Crystal & Case & Functional & Remark & Result \\
\hline
WCl5 on the chlorinated monoclinic HfO2 (-111) surface (Cl: 2.3 terminal, 6.9 bridging per nm²) & molecularly adsorbed at 0.76 per nm² & rev-vdW-DF2//r²SCAN+rVV10 & not checked against measurements & adsorption energy E_ads (negative = exothermic) -0.54 eV \\
the reaction SiH2Cl2* → SiH2Cl* + Cl* on Ru/Si-terminated CsCl-type RuSi(110) precovered with 16.5 Ru per nm² & 0.97 nm² cell & rev-vdW-DF2 & this method missed its lab check on clean surfaces' barriers; the program warned about an electronic state; an adsorbed state may be short-lived; it may split as it lands; the surface itself rearranges; a lower path, on which other bonds change too, may exist; the path may rise further; only an estimate, as no saddle converged & forward barrier E_a,fwd, referenced to the adsorbed reactant 0.52 eV \\
1L PbSnSe2 (SnS-type, Sn/Se upper sublayer, Pb/Se lower sublayer) with a neutral 180° domain wall & started on a row with a lower metal, two walls per 6 cells & r²SCAN+rVV10 & not checked against measurements; the wall may be at a saddle, and functionals differ widely & domain wall formation energy (< 0 when stripe domains are lower in energy) 13.80 meV/Å; maximum polar displacement within a domain as a fraction of the single-domain value 0.71 \\
non-crystalline Ga-Zn oxide of metal composition Ga:Zn = 1:5 & Zn atom (bonded to 3 O and 1 H; to 4 O without the defect; 1.68 Å from the defect) at an O vacancy holding one H (charge +1; as H on metal; the missing O was bonded to 1 Ga and 2 Zn; nearest metals Zn at 1.7 Å, Zn at 1.8 Å, Ga at 2.9 Å, Zn at 3.0 Å and Zn at 3.5 Å) & HSE06 on r²SCAN geometries & such values missed their lab check; a learned potential made the glass & ⁶⁷Zn quadrupolar coupling constant C_Q 49.4 MHz \\
ligand-exchange pathway from TiH3Cl + AlH3 to TiH4 + AlH2Cl in the gas phase & - & collision-limit rate theory on PW6B95-D3(BJ)//ωB97X-D3(BJ) & not checked against measurements; no saddle was found, and the real rate may be far lower; the pair may be trapped as a complex & base-10 logarithm of an upper limit to the limiting high-pressure rate constant k_∞ in cm³ molecule⁻¹ s⁻¹ at 100 °C -16.9; base-10 logarithm of an upper limit to the limiting high-pressure rate constant k_∞ in cm³ molecule⁻¹ s⁻¹ at 200 °C -15.2; base-10 logarithm of an upper limit to the limiting high-pressure rate constant k_∞ in cm³ molecule⁻¹ s⁻¹ at 300 °C -14.2; base-10 logarithm of an upper limit to the limiting high-pressure rate constant k_∞ in cm³ molecule⁻¹ s⁻¹ at 400 °C -13.4 \\
amorphous oxide with a metal composition of In:Ga:Zn = 1:3:2 & Zn atom (bonded to 4 O; 3.90 Å from the defect) at an O vacancy with one H 3.9 Å away (charge -1; as H on metal; the missing O was bonded to 1 Ga and 3 Zn; the metals nearest to the vacant site are Ga at 1.6 Å, Zn at 1.6 Å, Ga at 2.0 Å, Ga at 3.2 Å and Ga at 3.3 Å) & LAK on r²SCAN geometries & such values missed their lab check; a learned potential made the glass; it may ionize in a larger cell; metals trap two of the electrons, and in HSE06 such forms are almost never as stable as charge +1 & ⁶⁷Zn quadrupolar coupling constant C_Q 24.9 MHz \\
AlN(10-10), with one OH on each top Al and one H on each top N & etch step *Al + *NH + HF(g) + HF(g) → *Al-F + *NH-H + HF(g) (HF splitting its H-F bond over Al and NH, with a second HF as the proton's relay), 0.93 nm² cell & rev-vdW-DF2//r²SCAN+rVV10 & not checked against measurements; the surface is metastable, as it has a lower form & pre-reaction coadsorption energy of the two molecules (negative values indicate binding) -1.47 eV \\
short-circuited Mo(110)/Pca2_1-Hf0.5Zr0.5O2(001)/Mo(110) heterostructure & 8 cation planes thick, ordered alloy, bcc Mo strained to fit the film, abrupt single-domain model, polarization counted from cubic fluorite, with Mg in place of all the outermost cations and 1 O removed for each outermost cation at its top interface & RPBE on r²SCAN+rVV10 geometries & not checked against measurements & difference in electron barrier height averaged over both contacts (upward minus downward polarisation) 0.08 eV; net energy change on reversing the polarization from down to up -0.05 J/m^2 \\
a shorted capacitor of wurtzite Al0.67Sc0.33N (0001) between W(110) electrodes & 8 cation planes thick, ordered alloy with zigzag chains of the rarer cation, bcc W strained to fit the film, abrupt single-domain model, with 1 N added for each outermost cation at its top interface, at the top electrode & r²SCAN+rVV10 & this method missed its lab check; an electrode reconstructed; includes any change in the interface's bonding & n-type Schottky barrier for P away from the electrode relative to P toward it 0.47 eV; λ_eff 0.020 Å \\
the reaction CoH(PF3)4* → CoH(PF3)3* + PF3* on Co/Si-terminated CoSi(100) precovered with 14.1 Si per nm² & 1.56 nm² cell & optB88-vdW//rev-vdW-DF2 & the same calculation in rev-vdW-DF2 missed its lab check on clean surfaces' barriers & forward barrier E_a,fwd, referenced to the adsorbed reactant 1.22 eV; transition-state energy relative to the gas-phase reactant 0.36 eV \\
dissociation of adsorbed Ir(CH2CHCH2)3 into adsorbed Ir(CH2CHCH2)2(CH2CCH2) and H on CO-precovered Ir(111) (5.6 CO per nm²) & surface cell area 1.61 nm² & harmonic transition-state theory on rev-vdW-DF2 & this method missed its lab check on clean surfaces' barriers; the barrier may be too low, as DFT didn't follow the whole path; may be too fast, as any rise to the separated fragments isn't counted & log10(k_1/s⁻¹), forward step, T = 200 °C 8.0; log10(k_1/s⁻¹), forward step, T = 300 °C 8.9; log10(k_1/s⁻¹), forward step, T = 400 °C 9.5 \\
m-ZrO2 & complex of a N-for-O substitution and an Y-for-Zr substitution, charge -1, spin 1/2, on the O site with 4 Zr at a mean 2.21 Å, about C1 symmetry, nucleus: O with 2 Zr at 2.01 to 2.10 Å and 1 Y at 2.18 Å, 2.68 Å from the atom with the most spin & HSE06 & this charge is never the stable one & isotropic part of the ¹⁷O hyperfine tensor -7.63 MHz; ¹⁷O dipolar hyperfine coupling T (A∥ = a_iso + 2T) -4.81 MHz; ¹⁷O C_Q -0.92 MHz; quadrupole asymmetry parameter 0.02; net spin within the atom's Voronoi cell 0.026 electrons; s-projected spin magnetization within the atom's PAW sphere 0.001 electrons \\